Calculations on an S atom (bonded to H and C, and to Hf of the surface) of intact adsorbed EtSH on F-terminated amorphous HfO2 (6.7 F nm⁻²) (coverage 0.84 per nm²) with HSE06 ΔSCF on r2SCAN+rVV10 geometries (remark: its lab check passed, but had no case like this; one small patch, and a learned potential made the glass; the surface is metastable, as it has a lower form) yield a S 2p3/2 binding energy (referenced to the vacuum level of the adsorbate-free surface, calibrated to one measured line) of 169.66 eV.
With RPBE ΔSCF on r2SCAN+rVV10 geometries, we obtain for an S atom (bonded to 3 Co of the surface) of reacted SOCl2 (split into S (on Co), O (on Co) and 2 × Cl (on Co)) on adsorbate-free Co (0001) facet (coverage 1.19 per nm²) (remark: other products may be lower) a S 2p3/2 core-level binding energy relative to EF (calibrated against one experimental peak) of 160.95 eV.